Calculated properties

formula; symmetry; case; method; remark; formation energy [eV]
Ni₄PtCoFe₆; Cm; neutral iron vacancy (V_{Fe}) (site 3 of 6), 36-atom cell, from the pure elements; DFT-PBEsol; -; 2.0
Zn₄Mg₃O₇; Imm2; neutral oxygen vacancy (V_{O}) (site 3 of 4), 28-atom cell, from the pure elements; MS1; doubtful: it includes the strain energy of another functional's geometry; 4.3
Ti3Ga; Pm-3n; neutral Ti vacancy, 32-atom cell, Ti-rich; hybrid DFT (HSE06); doubtful: it includes the strain energy of another functional's geometry; 1.9
Ga₄B₃P₇; Cm; neutral phosphorus vacancy (V_{P}) (site 6 of 7), 42-atom cell, from the pure elements; hybrid DFT (HSE06); doubtful: it includes the strain energy of another functional's geometry; 3.0
YRuIrSi2; I-4m2; neutral Y vacancy, 25-atom cell, from the pure elements; SG4; doubtful: it includes the strain energy of another functional's geometry; 5.4
InGa2P2Sb; Cm; neutral P vacancy (next to 2 Ga and 2 In), 36-atom cell, from the pure elements; DFT (r2SCAN); doubtful; 2.9
Mo₄WNb₃; P4/mmm; neutral molybdenum vacancy (V_{Mo}) (14-fold site), 32-atom cell, from the pure elements; optB88-vdW; doubtful: it includes the strain energy of another functional's geometry; 3.3
In₄Pd₃Pt; R3; neutral platinum vacancy (V_{Pt}), 32-atom cell, from the pure elements; hybrid DFT (HSE06); doubtful: it includes the strain energy of another functional's geometry; 1.6
In₃Rh₂Ti₃; P6̄2m; neutral boron interstitial defect (Bᵢ), 24-atom cell, from the pure elements; r²SCAN+SOC; doubtful: it includes the strain energy of another functional's geometry; 0.8
FePtCu2; P4mm; neutral Pt vacancy, 32-atom cell, from the pure elements; DFT-PBEsol; -; 2.2
NiRh₅Mg₂B₂; P4/mbm; neutral magnesium vacancy (V_{Mg}), 40-atom cell, from the pure elements; hybrid DFT (HSE06); doubtful: it includes the strain energy of another functional's geometry; 3.7
Zn₁₄AgHf; Amm2; neutral silver-on-zinc antisite defect (Ag_{Zn}) (next to 12 Zn), 32-atom cell, from the pure elements; hybrid DFT (HSE06); doubtful: it includes the strain energy of another functional's geometry; -0.1
ZnLaSi; P6₃/mmc; neutral zinc self-interstitial (Znᵢ), 24-atom cell, from the pure elements; hybrid DFT (HSE06); doubtful: it includes the strain energy of another functional's geometry; 1.3
Al₈Cu₄Yb; Immm; neutral aluminum vacancy (V_{Al}) (14-fold site), 26-atom cell, from the pure elements; DFT (r2SCAN); -; 1.2
ordered GaP₀.₁₂₅As₀.₇₅Sb₀.₁₂₅; Pm; neutral arsenic vacancy (V_{As}) (site 1 of 6), 32-atom cell, from the pure elements; SCAN+rVV10; doubtful: it includes the strain energy of another functional's geometry; 3.0
Ga8PAs4Sb3; R3m; neutral Ga vacancy (site 5 of 8), 48-atom cell, from the pure elements; DFT-PBEsol; -; 1.1